Calculated properties

PET-OMAD-S (machine-learned potential) gives PtCuAl$_6$ (Pmmm) a shear modulus (Hill average) of 36.80 GPa, a Young's modulus (Hill average) of 98.74 GPa and a Poisson's ratio (Hill average) of 0.342. DFT-LDA predicts that a neutral Mo vacancy in Ti2MoAl5 (P4/mmm) (32-atom cell, from the pure elements) (remark: doubtful: it includes the strain energy of another functional's geometry) has a formation energy of 0.70 eV. PBEsol+DMFT predicts that a thin (110)-oriented layer of FeP$_4$ (ca. 9 Å thick, outermost phosphorus exchanged for arsenic) has a theoretical band gap of 0.54 eV. r2SCAN meta-GGA predicts that the point defect Mn$_{Ni}$[0] in MnPd$_9$Ni$_2$ (P4/mmm) (48-atom host supercell) has a density of states within about 0.4 eV of the Fermi level of 0.956 states/eV per atom, a spin polarisation near the Fermi level of -45.12 %, a net spin moment of the cell of 39.19 μB and a largest spin moment on one atom of 4.236 μB. HSEsol gives the (0 1 0) surface plane of Ge3SSeTe (Cm, No. 8) (d_slab = 5.9 Å) a theoretical band gap of 0.86 eV. r2SCAN meta-GGA gives the (100) facet of Hf$_2$Ga$_2$Al (Fdd2) (9.3 Å thick film) a mean distance to the nearest neighbour of 2.648 Å, a distance between the film's outermost nuclei of 8.476 Å and a shortest distance between two atoms of 2.516 Å. DFT (PBEsol) gives W$_2$Ni$_3$IrCo$_2$ (Pm) a density of 14.84 g/cm³, a mean distance to the nearest neighbour of 2.509 Å, a lattice constant a of 5.121 Å, a lattice constant b of 4.167 Å, a lattice constant c of 5.146 Å and a β of the conventional cell of 119.5 °. r2SCAN+D3(BJ)-ATM predicts that the (110) facet of MgY$_2$Au (P4/mmm) (7.8 Å thick film) has a density of states within about 0.2 eV of the Fermi level of 0.929 states/eV per atom. r2SCAN meta-GGA gives the point defect N$_{O}$ (site 3 of 3) in BeV$_2$O$_6$ (C2) (dopant: N, 4.17%) a net spin moment of the cell of 1 μB and a largest spin moment on one atom of 0.668 μB. SevenNet-0+D3(BJ) (machine-learned potential) gives Ti substituting for La in hexagonal La2O3 (P-3m1) (1 in 18) a substitution energy of 1.39 eV. HSE06 hybrid DFT predicts that the (0001) facet of Au$_6$GeBi$_2$ (P$\bar{3}$m1) (17.4 Å thick film) has a density of states within about 0.2 eV of the Fermi level of 0.289 states/eV per atom. HSE06+D3(BJ) gives a 2D slab of BaBi$_2$F$_{12}$ (P$\bar{1}$) (layer count 1) an electron affinity of 7.07 eV. HSE06 hybrid DFT predicts that Cd substituting for Ga in Y2Rh3GaGe4 (P-4m2) (1 in 4) has a substitution energy of 0.62 eV. HSE06 hybrid DFT predicts that the (010) facet of La$_6$CO$_5$ (C2/m) (5.5 Å thick film) has a work function of 2.52 eV. WC predicts that the (10$\bar{1}$0) facet of NbAu$_2$ (P6/mmm) (16.0 Å thick film) has a density of states within about 0.2 eV of the Fermi level of 0.718 states/eV per atom. r2SCAN+rVV10 predicts that Hf$_2$NiC (Cmcm) has a density of states within about 0.2 eV of the Fermi level of 0.386 states/eV per atom.